First-principles data

Task: estimate the r2SCAN+rVV10 result for a homoepitaxial Cu adatom at a close-packed step of Cu(100), Ag solute atoms sitting in every other site of the step edge (remark: the adatom is metastable, as it's lower once it enters or rearranges the surface; the added element's arrangement is assumed).
Answer: distance to the nearest Cu atom (at the step's foot) 2.38 Å, Bader charge (at the step's foot) -0.01 e and magnitude of its Hirshfeld spin moment (at the step's foot) 0.00 μB